First-principles data

Ba0.631Ca0.369O [Fm-3m, No. 225], random alloy
functional: r²SCAN
formation energy from the elements: -2.8 eV per atom

anorpiment (As2S3) [P-1, No. 2]
functional: r2SCAN+rVV10
formation energy from the elements: -0.2 eV per atom
experiment: As2S3 (α, orpiment, P21/c): formation enthalpy = -85.8 kJ/mol (298.15 K)

Sn0.762Cr0.238Se2 [P-3m1, No. 164], random alloy
functional: r2SCAN+rVV10
formation energy from the elements: -0.5 eV per atom

marcasite FeS2
functional: r²SCAN
formation energy from the elements: -0.5 eV per atom
experiment: formation enthalpy = -169.4 kJ/mol, or -0.5852 eV/atom (marcasite, 298 K)

Ca6Zn16N [Im-3m, No. 229]
functional: r²SCAN
formation energy from the elements: -0.3 eV per atom

Lu2Ru0.25Sn1.75O7 [Fd-3m], random alloy
functional: r²SCAN
formation energy from the elements: -2.7 eV per atom

CdSnSCl2 [Cmcm, No. 63]
functional: r2SCAN+rVV10
formation energy from the elements: -1.1 eV per atom

PdSbTe3 [C2/m, No. 12]
functional: r2SCAN+rVV10
formation energy from the elements: -0.2 eV per atom

high quartz (SiO2)
functional: r²SCAN
formation energy from the elements: -3.0 eV per atom
experiment: SiO2 (alpha quartz, P3121): formation enthalpy = -910.94 kJ/mol

stannite Ag2CdGeSe4
functional: r2SCAN+rVV10
formation energy from the elements: -0.3 eV per atom

Y4PS [C2/m, No. 12]
functional: r2SCAN+rVV10
formation energy from the elements: -1.4 eV per atom

CdSiAs0.214P1.786 [I-42d, No. 122], random alloy
functional: r²SCAN
formation energy from the elements: -0.3 eV per atom